First-principles data

crystal	space group	functional	B$_0$ [GPa]
YScZr$_2$P$_4$	P2/m	DFT-r2SCAN	117
Ni$_7$Ga$_3$	C2/m	DFT-r2SCAN	196